cobalt disilicide in Fm-3m, decohesion at a (111) layer of nitrogen atoms substituting for silicon, fluorite-type structure, 2.05 N per nm² or 1 per 4 primitive cells of the plane, neutral cell, cut between atomic planes 1.53 Å apart, with Si outermost on both sides by RPBE on rescaled r²SCAN geometries (remark: not checked against measurements; may be of another magnetic state) → change in the rigid work of separation per N atom (from the pure crystal's) -0.04 eV, peak traction (in rigid separation, estimated at r2SCAN's peak opening) 25.8 GPa, relative change in the peak traction (from the pure crystal's, estimated at r2SCAN's peak opening) 2.7 %
copper in Fm-3m, (100) cleavage through a layer of interstitial N, 3.92 N per nm² or 1 per 4 primitive cells of the plane, neutral cell, cut between atomic planes 1.79 Å apart by RPBE on rescaled r²SCAN geometries (remark: not checked against measurements) → change in the rigid work of separation per N atom (from the pure crystal's) -1.26 eV, peak traction (in rigid separation, estimated at r2SCAN's peak opening) 14.5 GPa, relative change in the peak traction (from the pure crystal's, estimated at r2SCAN's peak opening) -20.6 %